compound  symmetry  system  theory  remark  result
GaN4Sc2Y  No. 12  -  HISS  -  volume 11.6 Å3/atom
CaAl2Se4  I-4  -  HSE06  -  calculated Eg^dir 4.043 eV; hole conductivity effective mass (directional harmonic mean) 1.009 m_e; shear modulus (VRH average) 11.89 GPa; E_Hill 30.67 GPa; c11 67.76 GPa; c12 18.69 GPa
ordered Cs0.5Na0.5InO  No. 8  -  r²SCAN  -  volume 25.3 Å3/atom
LiAgCl2  P-4m2  -  PBEsol  -  a-axis length 4.023 angstrom; c-axis length 5.606 angstrom; density 3.399 g cm⁻³; average nearest-neighbor distance ⟨dNN⟩ 2.411 angstrom
As3B4P  No. 8  -  HISS  -  volume 12.9 Å3/atom
O6PbSc2Sn  No. 146  -  WC  doubtful: it includes the strain energy of another functional's geometry  enthalpy of formation -2.49 eV atom⁻¹
CoFeSiTi  No. 216  under biaxial strain of +1.5% in the (001) plane  LAK  -  electronic density of states near the Fermi level (within about 0.2 eV) 0.402 states/eV per atom; average electron speed at the Fermi level 2.784 10⁵ m/s; spin polarisation in the vicinity of the Fermi level 96.64 %; maximum local spin moment 0.869 μB; ΔE vs. the undeformed cell 4.169 meV per atom; average of the two in-plane principal stresses (tension taken as positive) 3.761 GPa
BaLaSc2O6  Fm-3m  -  LDA  -  volume 13.2 Å3/atom